DFT results

We ran BEEF-vdW on a (11-20) slab of trigonal W2C (ditungsten carbide) (P-31m, no. 162) (5.2 Å thin film) and found that its D(E) averaged from about 0.2 eV below to about 0.2 eV above E_F is 0.574 states/eV per atom.
We ran HSE06 on a Re dopant on a Hf site (ReHf) in cotunnite hafnia (sublattice concentration 1/8) (remark: doubtful: differences from other cells or methods may come from unequal k-meshes, smearings or other settings) and found that its largest single-site spin moment (m_max) is 1.686 μB.
When CoFe3Ni8 (Fmmm) is calculated with r²SCAN, the average volume per atom is 10.9 Å^3/atom.
We ran WC on NaCl-type cerium nitride and found that its D(E) averaged from about 0.2 eV below to about 0.2 eV above E_F is 1.416 states/eV per atom and its average Fermi velocity is 2.063 10⁵ m/s.
When the (100) surface of BeZn4Se3Te2 (Imm2) (6.1 Å film) is calculated with GGA-PBEsol, the E_vac − E_CBM is 3.99 eV.
When the (110) surface of Ca3Au4Ge2 (C2/m) (8.2 Å film) is calculated with r²SCAN, the E_vac − E_F is 3.44 eV.
We ran vdW-DF2 on the (11-20) hexagonal MgGa surface (P-6m2, no. 187) (6.3 Å thin film) and found that its E_vac − E_F is 3.76 eV.
When a neutral Cu interstitial defect (Cu_i) in monoclinic MgZn5S4Se2 (Cm, no. 8) (24-site supercell) is calculated with HSE06, the theoretical widest band gap in the vicinity of the Fermi level is 2.415 eV and the theoretical HOMO-LUMO gap is 0.000 eV.
We ran MVS on a neutral Ir vacancy (next to 12 Ir) in Ir3Rh (P4/mmm) (32-atom cell) and found that its D(E) averaged from about 0.4 eV below to about 0.4 eV above E_F is 1.009 states/eV per atom.
We ran HSE06 on the (101) tetragonal CuAl5 surface (P4/mmm, no. 123) (8.2 Å thin film) and found that its theoretical energy gap is 0.00 eV.
We ran r2SCAN+D3(BJ)-ATM on an As dopant on a P site (AsP) (site 3 of 3) in monoclinic In7NP6 (Cm, no. 8) (sublattice concentration 1/12) and found that its ΔE_sub is 0.03 eV.
When the (11-20) surface of CrTiHfN3 (P3m1) (7.7 Å film) is calculated with MACE-MPA-0 (machine-learned potential) (remark: not the ground state), the specific surface energy is 2.20 J m-2.